Simulation summary

* orthorhombic Mg$_{3}$Co$_{2}$Cu in Cmmm: AM05 formation energy per atom 0.18 eV atom⁻¹